DFT results

Formula  Symmetry  System  Theory  Remark  Surface energy [J/m^2]
La2BiTe  R-3m  (11-20) surface, 9.2 Å film  DFT (r2SCAN)  -  0.86
InAlAsSb (100) surface  Pmmn, #59  t<sub>film</sub> = 22.5 Å  DFT-PBEsol  -  0.43
BeGeN<sub>2</sub> (010) surface  Pna2<sub>1</sub>, #33  t<sub>film</sub> = 8.9 Å  vdW-DF2  doubtful: it includes the strain energy of another functional's geometry  1.86
YCu<sub>3</sub>P<sub>2</sub> (11-20) surface  P-3m1, #164  t<sub>film</sub> = 5.9 Å  r2SCAN+rVV10  -  1.43
Hf<sub>3</sub>Co<sub>2</sub>Zn<sub>3</sub> (10-10) surface  P-62m, #189  t<sub>film</sub> = 5.8 Å  MACE-MPA-0 (machine-learned potential)  -  2.13
Pd5In2Ge  Pbam  (100) surface, 8.4 Å film  hybrid DFT (HSE06)  doubtful: it includes the strain energy of another functional's geometry  1.02
Cs<sub>2</sub>AgCl<sub>7</sub> (010) surface  I4/mmm, #139  t<sub>film</sub> = 7.6 Å  DFT (r2SCAN)  -  0.12
RuNiGeSi (100) surface  P2<sub>1</sub>, #4  t<sub>film</sub> = 13.9 Å  DFT-PBEsol  -  2.26
BaScCuTe3  P21/m  (010) surface, 8.5 Å film  HISS+SOC  doubtful: it includes the strain energy of another functional's geometry  0.46
L12 Pt<sub>3</sub>Sn (311) surface  Pm-3m, #221  t<sub>film</sub> = 3.6 Å  DFT (LDA)  doubtful: it includes the strain energy of another functional's geometry  2.01
YScAsTe (11-20) surface  R3m, #160  t<sub>film</sub> = 10.0 Å  HSEsol  doubtful: it includes the strain energy of another functional's geometry  1.11
CaTiF<sub>6</sub> (100) surface  C2/m, #12  t<sub>film</sub> = 12.3 Å  hybrid DFT (HSE06)  -  0.30
Ca<sub>2</sub>CuO<sub>3</sub> (100) surface  Immm, #71  t<sub>film</sub> = 9.7 Å  HSEsol  doubtful: it includes the strain energy of another functional's geometry  1.54
MgHg<sub>2</sub>Te<sub>3</sub> (100) surface  Cmc2<sub>1</sub>, #36  t<sub>film</sub> = 20.6 Å  hybrid DFT (HSE06)  -  0.09
Ca3PdGa3Ge2  P-62m  (10-10) surface, 6.0 Å film  MS-PBEl  doubtful: it includes the strain energy of another functional's geometry  0.97
Ti<sub>3</sub>Ru<sub>4</sub>Zn (11-20) surface  R-3m, #166  t<sub>film</sub> = 4.3 Å  DFT (r2SCAN)  -  2.50